First-principles data

crystal  case  method  remark  XPS chemical shift of Zr 3d5/2 from the substrate component [eV]
hydroxylated monoclinic ZrO$_{2}$ (001) facet with 7.5 μ-OH groups per nm²  surface Zr atom (bonded to 7 O, and to N of the adsorbate; 1.4 Å below the adsorbate-free surface's top heavy atom) beside the adsorbed product of the step O-H* + Ta(NMe2)5 → O-Ta(NMe2)4* + HNMe2, surface concentration Γ = 0.93 nm⁻²  HSE06 ΔSCF on r²SCAN+rVV10 geometries  its lab check passed, but had no case like this; the product may have lower forms; less sure for a transition metal in a compound  0.02